Computed values

compound  space group  theory  length of lattice vector a [angstrom]  b [angstrom]  c [angstrom]  volumetric mass density [g/cm^3]  average distance from each atom to its closest neighbor [angstrom]  shortest bond length from Te to its first coordination sphere [angstrom]
Cd3HgSe2Te2  Pmm2  DFT (LDA)  4.424  4.428  12.38  6.513  2.683  2.764